formula  system  method  remark  closest nonbonded contact between adsorbate As and surface F [Å]  largest change in As–H bond distance upon adsorption [Å]
AsH$_3$* on rutile TiO$_2$(110) fluorinated with 5.2 on-top and 5.2 bridging F per nm²  not dissociated, surface concentration 0.87E14 cm-2  r2SCAN+rVV10  the surface is metastable, as it has a lower form  3.19  -0.003